DFT results

r²SCAN with HSE06 band edges gives PdSi/AlGaN2(0001) (remark: this method failed its lab check) a barrier height Φ_Bn of 2.29 eV and a barrier height Φ_Bp of 1.90 eV.
DFT-r2SCAN gives ErPaN2Se in I4mm (remark: 4f levels left out) an E_form (SOC) of -2.069 eV/atom.
HSE06 with spin–orbit coupling gives AgNbTeO6 in P-31c a S (undoped, τ ∝ 1/DOS, 900 K) of -1098 μV/K.
DFT-r2SCAN gives the 197Au Mössbauer spectrum of Cu5Au in P4/mmm an Au quadrupole splitting of 0.96 mm/s, an EFG tensor eigenvalue V_zz for Au of 9.06 ×10²¹ V/m² and an electric field gradient asymmetry η at the gold nucleus of 0.00.